Calculated properties

harmonic transition-state theory on rev-vdW-DF2 gives the reaction SiFI2* → SiI2* + F* on Si-terminated Mo5Si3(110) (remark: this method missed its lab check on barriers) a 200 °C forward rate constant, log10(k/s⁻¹) of 4.2, a 300 °C forward rate constant, log10(k/s⁻¹) of 5.7, a 400 °C forward rate constant, log10(k/s⁻¹) of 6.7 and a log10 of the site-normalized backward rate constant in s⁻¹ at unit coverages, 300 °C of 5.9. harmonic transition-state theory on rev-vdW-DF2 gives the elementary step Al(CH3O)(CH3)2* → Al(CH3)2* + CH3O* on the Al-terminated D0₂₃-ZrAl3(110) slab (remark: this method missed its lab check on barriers) a 200 °C forward rate constant, log10(k/s⁻¹) of 6.8, a 300 °C forward rate constant, log10(k/s⁻¹) of 7.9, a 400 °C forward rate constant, log10(k/s⁻¹) of 8.6, a log10 of the site-normalized backward rate constant in s⁻¹ at unit coverages, 300 °C of 8.9 and a base-10 logarithm of the reactive sticking coefficient at 300 °C of 0.0. harmonic transition-state theory on optB88-vdW//rev-vdW-DF2 predicts that H2O_ads + F_ads → HF_ads + OH_ads on mixed Al/Cu-terminated η2-CuAl(001) (b < c < a) (remark: the same calculation in rev-vdW-DF2 missed its lab check on barriers; a lower minimum lies just before the saddle) has a log10 of the forward rate constant in s⁻¹ at 200 °C, per site at unit coverages of 2.7, a log10 of the forward rate constant in s⁻¹ at 300 °C, per site at unit coverages of 4.7 and a log10 of the forward rate constant in s⁻¹ at 400 °C, per site at unit coverages of 6.1. harmonic transition-state theory on r2SCAN+rVV10//rev-vdW-DF2 gives the loss of one O atom from adsorbed CCO to the Ir(100) surface, leaving C2* and O* (remark: the same calculation in rev-vdW-DF2 missed its lab check on barriers) a 200 °C forward rate constant, log10(k/s⁻¹) of -14.5, a 300 °C forward rate constant, log10(k/s⁻¹) of -9.9, a 400 °C forward rate constant, log10(k/s⁻¹) of -6.6 and a log10 of the site-normalized backward rate constant in s⁻¹ at unit coverages, 300 °C of -1.1. harmonic transition-state theory on optB88-vdW//rev-vdW-DF2 predicts that *Si2H6 → *SiH3SiH2 + *H on the Si/Ti-terminated Ti5Si3(0001) facet (remark: the same calculation in rev-vdW-DF2 missed its lab check on barriers; the program warned about an electronic state; the barrier may be too low, as DFT didn't follow the whole path; it probably has a faster way to split) has a 200 °C forward rate constant, log10(k/s⁻¹) of 10.2, a 300 °C forward rate constant, log10(k/s⁻¹) of 10.7, a 400 °C forward rate constant, log10(k/s⁻¹) of 11.0, a log10 of the site-normalized backward rate constant in s⁻¹ at unit coverages, 300 °C of -0.3 and a base-10 logarithm of the reactive sticking coefficient at 300 °C of 0.0. harmonic transition-state theory on optB88-vdW//rev-vdW-DF2 predicts that the elementary step CH3C(CH)O* + * → CH3CO* + CH* on Pt(111) (remark: the same calculation in rev-vdW-DF2 missed its lab check on barriers) has a 200 °C forward rate constant, log10(k/s⁻¹) of 3.8, a 300 °C forward rate constant, log10(k/s⁻¹) of 5.4, a 400 °C forward rate constant, log10(k/s⁻¹) of 6.5 and a log10 of the site-normalized backward rate constant in s⁻¹ at unit coverages, 300 °C of -0.2. harmonic transition-state theory on RPBE//rev-vdW-DF2 predicts that cyclo[CH2CH2CH2CH2CH2CH2CHCH]* + * → cyclo[CH2CH2CH2CHCH2CH2CHCH]* + H* over Rh(100) has a 200 °C forward rate constant, log10(k/s⁻¹) of 0.2, a 300 °C forward rate constant, log10(k/s⁻¹) of 2.3, a 400 °C forward rate constant, log10(k/s⁻¹) of 3.8, a log10 of the site-normalized backward rate constant in s⁻¹ at unit coverages, 300 °C of 8.0 and a base-10 logarithm of the reactive sticking coefficient at 300 °C of -12.2. harmonic transition-state theory on r2SCAN+rVV10//rev-vdW-DF2 gives the reaction Ru(CH3)Cp(CO)2* → RuCp(CO)2* + CH3* on Ru(0001) precovered with 7.5 CO per nm² (1.59 nm² cell) (remark: the same calculation in rev-vdW-DF2 missed its lab check on clean surfaces' barriers; may be too fast, as any rise to the separated fragments isn't counted) a 200 °C forward rate constant, log10(k/s⁻¹) of 8.9, a 300 °C forward rate constant, log10(k/s⁻¹) of 9.6, a 400 °C forward rate constant, log10(k/s⁻¹) of 10.1 and a log10(reaction probability per collision from the gas) at 300 °C, site blocking by the layer ignored of 0.0. harmonic transition-state theory on rev-vdW-DF2 predicts that Ta(CH3)3Cl2* → Ta(CH3)3Cl* + Cl* on TaSi2(10-12), Si-terminated, 6.5 CH3 nm⁻² precoverage (in-plane cell area 1.53 nm²) (remark: this method missed its lab check on clean surfaces' barriers; the surface itself rearranges; the saddle has no imaginary mode on a rigid slab; the layer rearranges into a higher form than its reference, and a lower one may exist; may be too fast, as any rise to the separated fragments isn't counted) has a 200 °C forward rate constant, log10(k/s⁻¹) of -11.5, a 300 °C forward rate constant, log10(k/s⁻¹) of -8.2 and a 400 °C forward rate constant, log10(k/s⁻¹) of -5.8. harmonic transition-state theory on RPBE//rev-vdW-DF2 predicts that the reaction Co(acac)3* → Co(acac)2* + acac* on Si-terminated CoSi2(111) precovered with 6.1 H per nm² (1.49 nm² cell, acac: acetylacetonate) (remark: DFT didn't follow the whole path; may be too fast, as any rise to the separated fragments isn't counted; the reactant is unbound in this method, so this means little) has a 200 °C forward rate constant, log10(k/s⁻¹) of 11.4, a 300 °C forward rate constant, log10(k/s⁻¹) of 11.9 and a 400 °C forward rate constant, log10(k/s⁻¹) of 12.3. harmonic transition-state theory on optB88-vdW//rev-vdW-DF2 gives SiHCl3* dissociation to SiHCl2* + Cl* on the (112) face of Si-terminated tetragonal WSi2 carrying 4.8 CH3 per nm² (in-plane cell area 1.24 nm²) (remark: the same calculation in rev-vdW-DF2 missed its lab check on clean surfaces' barriers; the barrier may be too high, as the path starts above the reactants' lowest state; the layer rearranges into a higher form than its reference, and a lower one may exist) a 200 °C forward rate constant, log10(k/s⁻¹) of -5.1, a 300 °C forward rate constant, log10(k/s⁻¹) of -2.2, a 400 °C forward rate constant, log10(k/s⁻¹) of -0.1 and a log10(reaction probability per collision from the gas) at 300 °C, site blocking by the layer ignored of -15.2. harmonic transition-state theory on RPBE//rev-vdW-DF2 gives the reaction Ru(dmbd)(CO)3* → Ru(CO)3* + dmbd* on Al-terminated RuAl(100) precovered with 4.3 C2H5 per nm² (1.61 nm² cell, dmbd: 2,3-dimethylbutadiene) (remark: a lower path may have been missed; DFT didn't follow the whole path; may be too fast, as any rise to the separated fragments isn't counted; the reactant is unbound in this method, so this means little) a 200 °C forward rate constant, log10(k/s⁻¹) of -15.6, a 300 °C forward rate constant, log10(k/s⁻¹) of -10.6 and a 400 °C forward rate constant, log10(k/s⁻¹) of -7.0. harmonic transition-state theory on rev-vdW-DF2 predicts that dissociation of adsorbed N2H4 into 2 adsorbed NH2 on Mo(321) at a Cl precoverage of 7.2 nm⁻² (in-plane cell area 1.11 nm²) (remark: this method missed its lab check on clean surfaces' barriers) has a 200 °C forward rate constant, log10(k/s⁻¹) of 8.5, a 300 °C forward rate constant, log10(k/s⁻¹) of 9.4, a 400 °C forward rate constant, log10(k/s⁻¹) of 10.0 and a log10 of the site-normalized backward rate constant in s⁻¹ at unit coverages, 300 °C of -14.8. harmonic transition-state theory on r2SCAN+rVV10//rev-vdW-DF2 predicts that the reaction Si2Cl6* → 2 SiCl3* on Si-terminated NiSi2(111) precovered with 5.2 CO per nm² (in-plane cell area 1.15 nm²) (remark: the same calculation in rev-vdW-DF2 missed its lab check on clean surfaces' barriers; only an estimate, as no saddle converged; may be too fast, as any rise to the separated fragments isn't counted) has a 200 °C forward rate constant, log10(k/s⁻¹) of -1.1, a 300 °C forward rate constant, log10(k/s⁻¹) of 1.2, a 400 °C forward rate constant, log10(k/s⁻¹) of 2.8 and a log10(reaction probability per collision from the gas) at 300 °C, site blocking by the layer ignored of -10.5. harmonic transition-state theory on RPBE//rev-vdW-DF2 predicts that the reaction NiCp(NO)* → Ni(NO)* + (Cp)* on Ni/Si-terminated NiSi(111) precovered with 4.3 I per nm² (in-plane cell area 1.16 nm²) (remark: the layer rearranges into a higher form than its reference, and a lower one may exist; the saddle has no imaginary mode on a rigid slab; DFT didn't follow the whole path; the saddle is mainly another motion than the bond's breaking; may be too fast, as any rise to the separated fragments isn't counted; further bonds break past the saddle) has a 200 °C forward rate constant, log10(k/s⁻¹) of -8.1, a 300 °C forward rate constant, log10(k/s⁻¹) of -4.5 and a 400 °C forward rate constant, log10(k/s⁻¹) of -2.0. harmonic transition-state theory on RPBE//rev-vdW-DF2 predicts that breakdown of CHCHCCHC already adsorbed on Al-terminated NiAl(100) into CHCHCCH* and adsorbed C has a 200 °C forward rate constant, log10(k/s⁻¹) of -0.2, a 300 °C forward rate constant, log10(k/s⁻¹) of 2.1, a 400 °C forward rate constant, log10(k/s⁻¹) of 3.7 and a log10 of the site-normalized backward rate constant in s⁻¹ at unit coverages, 300 °C of -2.3.